DFT results

ωB97M-V//r²SCAN+rVV10 gives the reaction Hf* + 4 F* + TMEDA(g) → Hf vacancy + HfF4(TMEDA)(g) (TMEDA = tetramethylethylenediamine) at a top Hf atom (originally bonded to 6 F; already out on the surface, 6.3 Å from its lattice site) on HfO2(-111) (monoclinic, fluorinated surface, 18.3 F/nm²) (rebuilt surface structure, A_cell = 1.31 nm²) (remark: not checked against measurements; the surface has many rebuilt forms, and lower ones may exist; the surface is metastable, as it has a lower form) an energy change of the overall reaction per etched atom of 0.39 eV. ωB97M-V//r²SCAN+rVV10 predicts that the etch reaction MgF2(s) + CH3COOH(g) → MgF(CH3COO)(g) + HF(g) of crystalline MgF2 (P42/mnm) (remark: only r2SCAN+rVV10 has a lab check's verdict) has an energy change of the overall reaction per etched atom of 3.71 eV. HSE06-D3(BJ)//r²SCAN+rVV10 predicts that the reaction Zn* + 2 F* + 2 H2O(g) → Zn vacancy + Zn(OH)2(g) + 2 HF(g) at a top Zn atom (originally bonded to 5 F) on (110) ZnF2 surface (simulation cell with a 1.65 nm² cross-section parallel to the surface) (remark: r2SCAN+rVV10 missed its lab check on which materials etch) has an energy change of the overall reaction per etched atom of 4.19 eV. ωB97M-V//r²SCAN+rVV10 predicts that the reaction Al* + 3 F* + 2 CH3COOH(g) → Al vacancy + AlF(CH3COO)2(g) + 2 HF(g) at a top Al atom (originally bonded to 6 F) on sixfold-coordinated site on the α-AlF3 (01-12) surface (simulation cell with a 1.92 nm² cross-section parallel to the surface) (remark: r2SCAN+rVV10 missed its lab check on which materials etch) has an energy change of the overall reaction per etched atom of 5.10 eV. ωB97M-V//r²SCAN+rVV10 predicts that the etch reaction LaCl3(s) + H2(g) → LaHCl2(g) + HCl(g) of crystalline LaCl3 (P63/m) (remark: only r2SCAN+rVV10 has a lab check's verdict) has an energy change of the overall reaction per etched atom of 6.18 eV. r²SCAN+rVV10 predicts that the reaction Ni* + 2 F* + SiI4(g) → Ni vacancy + NiFI(g) + SiFI3(g) at a top Ni atom (originally bonded to 5 F) on (110) NiF2 surface (simulation cell with a 1.20 nm² cross-section parallel to the surface) (remark: this method missed its lab check on which materials etch) has an energy change of the overall reaction per etched atom of 4.29 eV. r²SCAN+rVV10 gives the reaction Zr* + 4 F* + DME(g) → Zr vacancy + ZrF4(DME)(g) (DME = 1,2-dimethoxyethane) at a top Zr atom (originally bonded to 6 F) on β-ZrF4(100) (1.54 nm² cell) (remark: not checked against measurements) an energy change of the overall reaction per etched atom of 2.02 eV. HSE06-D3(BJ)//r²SCAN+rVV10 predicts that the reaction Fe* + 2 Cl* + 2 NH3(g) → Fe vacancy + FeCl2(NH3)2(g) at a top Fe atom (originally bonded to 5 Cl) on (10-14) FeCl2 surface (simulation cell with a 1.50 nm² cross-section parallel to the surface) (remark: not checked against measurements; includes a rearrangement of the surface; the vacancy's form may be peculiar to r2SCAN+rVV10) has an energy change of the overall reaction per etched atom of 1.46 eV. r²SCAN+rVV10 predicts that the reaction Sn* + 4 F* + 3 CH3OH(g) → Sn vacancy + SnF(OCH3)3(g) + 3 HF(g) at a top Sn atom (originally bonded to 5 O and 1 F) on fluorinated rutile SnO2(110), with 9.3 F per nm² (1.29 nm² cell) (remark: this method missed its lab check on which materials etch; sensitive to the slab's thickness; the last uptake includes an O atom's return to its site) has an energy change of the overall reaction per etched atom of 6.80 eV. r²SCAN+rVV10 gives the reaction Mg* + 2 HCl(g) + PEt3(g) → Mg vacancy holding 2 H + MgCl2(PEt3)(g) at a top Mg atom (originally bonded to 5 O) on unpassivated MgO(100) surface (simulation cell with a 1.41 nm² cross-section parallel to the surface) (remark: not checked against measurements) an energy change of the overall reaction per etched atom of -0.24 eV. RPBE//r²SCAN+rVV10 predicts that the reaction Hf* + 4 F* + 4 H2O(g) → Hf vacancy + Hf(OH)4(g) + 4 HF(g) at a top Hf atom (originally bonded to 6 F) on (100) HfF4 surface (simulation cell with a 1.52 nm² cross-section parallel to the surface) (remark: r2SCAN+rVV10 missed its lab check on which materials etch) has an energy change of the overall reaction per etched atom of 3.19 eV. HSE06-D3(BJ)//r²SCAN+rVV10 predicts that the reaction In* + 3 F* + H2O(g) → In vacancy + InF2(OH)(g) + HF(g) at a top In atom (originally bonded to 3 O and 3 F) on fluorinated bixbyite In2O3(111) with 3.4 F/nm² (simulation cell with a 1.78 nm² cross-section parallel to the surface) (remark: r2SCAN+rVV10 missed its lab check on which materials etch) has an energy change of the overall reaction per etched atom of 6.38 eV. HSE06-D3(BJ)//r²SCAN+rVV10 predicts that the reaction Sr* + 2 F* + CO(g) → Sr vacancy + SrF2(CO)(g) at a top Sr atom (originally bonded to 7 F) on (111) SrF2 surface (simulation cell with a 1.29 nm² cross-section parallel to the surface) (remark: not checked against measurements) has an energy change of the overall reaction per etched atom of 6.36 eV. RPBE//r²SCAN+rVV10 predicts that the etch reaction PbF2(s) + HBr(g) → PbFBr(g) + HF(g) of crystalline PbF2 (Fm-3m) (remark: only r2SCAN+rVV10 has a lab check's verdict) has an energy change of the overall reaction per etched atom of 0.86 eV. rev-vdW-DF2//r²SCAN+rVV10 predicts that the reaction Ga* + 3 F* + NH3(g) → Ga vacancy + GaF2(NH2)(g) + HF(g) at a top Ga atom (originally bonded to 3 F and 2 O) on fluorinated β-Ga2O3(010) with 11.6 F/nm² (simulation cell with a 1.37 nm² cross-section parallel to the surface) (remark: r2SCAN+rVV10 missed its lab check on which materials etch; the surface is metastable, as it has a lower form) has an energy change of the overall reaction per etched atom of 4.21 eV. rev-vdW-DF2//r²SCAN+rVV10 gives the reaction Sn* + 4 F* + 2 NH3(g) → Sn vacancy + SnF4(NH3)2(g) at a top Sn atom (originally bonded to 6 F) on SnF4(001) (1.65 nm² cell) (remark: not checked against measurements) an energy change of the overall reaction per etched atom of 1.04 eV.